Computed values

With r2SCAN meta-GGA, we obtain for Cs2CrMnF10 (Pmc21) a largest spin moment on one atom of 2.790 μB.
Calculations on TaVO4 (P-421m) (spins alternating (100) planes) with DFT-LDA yield a largest spin moment on one atom of 1.419 μB.
With DFT-LDA, we obtain for ordered MnSe₀.₂₅Te₀.₇₅ (Pmm2) a largest spin moment on one atom of 3.384 μB.
Calculations on MnNiF₄ (P-4m2) with PBE+U yield a largest spin moment on one atom of 4.680 μB.